DFT results

formula & case & functional & remark & conduction-band offset from the electrode Fermi level (P away from the interface) [eV] & electron injection barrier at the electrode to which the polarization points [eV] & Schottky barrier for holes Φ$_{Bp}$ (P away from the contact) [eV] & Φ$_p$ (P pointing toward the interface) [eV] \\
\hline
short-circuited Mo(110)/Hf$_{0.5}$Zr$_{0.5}$O$_2$(001)/Mo(110) capacitor with a polar Pca2_1 film & 8 cation planes thick, ordered alloy, bcc Mo strained to fit the film, abrupt single-domain model, polarization counted from cubic fluorite, with 1/6 O removed for each outermost cation at its top interface, polarized away from the top interface & PBEsol on r2SCAN+rVV10 geometries & the same calculation in HSE06 missed its lab check & 1.44 & 1.19 & 2.60 & 2.85 \\
hexagonal wurtzite Al$_{0.67}$Sc$_{0.33}$N(0001) slab between the Ti-terminated (111) surfaces of two TiC electrodes shorted together & 8-cation-layer film, minority cations ordered in zigzag chains, NaCl-type TiC electrodes strained to the film's lattice, monodomain, sharp interfaces & r2SCAN+rVV10 & the same calculation in HSE06 missed its lab check; the electrode is strained by up to 7.1%; a band edge is near the Fermi level in r2SCAN+rVV10, so carriers may spill into the film & 0.66 & 0.20 & 2.55 & 3.01 \\
Pt(001)/P4mm-PbTiO$_3$(001)/Pt(001) junction in short circuit & 25 cation planes thick, ending in PbO, fcc Pt strained to fit the film, abrupt single-domain model & r2SCAN+rVV10 & the same calculation in HSE06 missed its lab check & 1.26 & 0.91 & 0.78 & 1.13 \\
shorted capacitor of wurtzite Al0.67Sc0.33N (0001) on Ti-ended TiN(111) and under Al(111) & 8 cation planes thick, ordered alloy with zigzag chains of the rarer cation, rock-salt TiN and fcc Al strained to fit the film, abrupt single-domain model, polarized away from the top interface & HSE06 band edges on the r2SCAN+rVV10 line-up & this method missed its lab check; the bottom electrode is strained by up to 5.6%; an electrode reconstructed & 1.48 & 2.16 & 2.89 & 2.20 \\
tetragonal P4mm KNbO$_3$(001) slab between two TiC(001) contacts held at the same potential & 17 cation planes thick, ending in KO, rock-salt TiC strained to fit the film, abrupt single-domain model & PBEsol on r2SCAN+rVV10 geometries & the same calculation in HSE06 missed its lab check; the electrode is strained by up to 8.1%; sensitive to the k-mesh; carriers spilled into the film in r2SCAN+rVV10, so barriers and fields reflect a pinned band edge, not the interface & 0.14 & -0.49 & 1.40 & 2.03 \\
polar Pca2_1 Hf$_{0.5}$Zr$_{0.5}$O$_2$(001) slab between the Hf faces of two HfN(111) electrodes shorted together & 8 cation monolayers, chemically ordered, rocksalt HfN epitaxially strained to the ferroelectric, atomically sharp interfaces, monodomain, P referenced to the Fm-3m fluorite phase & PBEsol on r2SCAN+rVV10 geometries & the same calculation in HSE06 missed its lab check; the electrode is strained by up to 5.3%; the film became distorted at an interface & 0.73 & 0.44 & 3.28 & 3.57 \\
(001)-oriented SrRuO$_3$/P4mm-PbTiO$_3$/SrRuO$_3$ heterostructure with SrO-terminated electrodes under short-circuit boundary conditions & 17 cation planes thick, ending in TiO2, cubic perovskite SrRuO3 strained to fit the film, abrupt single-domain model, with Hf in place of all the outermost cations at its top interface, polarized toward the top interface & TASK on r2SCAN+rVV10 geometries & the same calculation in HSE06 missed its lab check; sensitive to spin; a band edge is near the Fermi level in r2SCAN+rVV10, so carriers may spill into the film & 1.95 & 0.30 & 0.51 & 2.17 \\
MFM capacitor at 0 V (ferroelectric: Pca21 Hf$_{0.5}$Zr$_{0.5}$O$_2$ (111), both electrodes: Ir (111)) & 8 cation layers thick, ordered alloy, fcc Ir strained to match the film, abrupt interfaces, single domain, polarization relative to cubic fluorite & HSE06 band edges on the r2SCAN+rVV10 line-up & this method missed its lab check & 2.58 & 2.72 & 3.16 & 3.02 \\